First-principles data

r2SCAN meta-GGA predicts that HfLaN₃Zr (space group P2₁/m, #11) has a L* (CIELAB colour) of 59, an a* (CIELAB colour) of 0.00, a b* (CIELAB color) of -1 and a C* of 1.
r2SCAN meta-GGA gives Ge₃Pd₂Sc₂ (space group Cmcm, #63) a L* (CIELAB colour) of 76, an a* (CIELAB colour) of 0.00, a b* (CIELAB color) of 0.00 and a C* of 0.00.
r2SCAN meta-GGA predicts that Rh₃SnTi₂ (space group P-3m1, #164) has a L* (CIELAB colour) of 74, an a* (CIELAB colour) of 1, a b* (CIELAB color) of -3 and a C* of 3.
r2SCAN meta-GGA predicts that Al₃Ir₂NiTiZr₂ (space group Amm2, #38) has a L* (CIELAB colour) of 78, an a* (CIELAB colour) of 0.00, a b* (CIELAB color) of 2 and a C* of 2.
r2SCAN meta-GGA predicts that CaSi₈Sr₃ (space group R32, #155) has a L* (CIELAB colour) of 77, an a* (CIELAB colour) of 1, a b* (CIELAB color) of 0.00 and a C* of 1.
r2SCAN meta-GGA predicts that CaEuPd₄Tl₂ (space group P-6m2, #187) has a L* (CIELAB colour) of 78, an a* (CIELAB colour) of 3, a b* (CIELAB color) of 6 and a C* of 7.
r2SCAN meta-GGA predicts that Au (space group I4/mmm) has a L* (CIELAB colour) of 82, an a* (CIELAB colour) of 9, a b* (CIELAB color) of 9 and a C* of 13.
r2SCAN meta-GGA predicts that Ba2AgAl3Ge4 (space group P-4m2) has a L* (CIELAB colour) of 77, an a* (CIELAB colour) of 0.00, a b* (CIELAB color) of -1 and a C* of 1.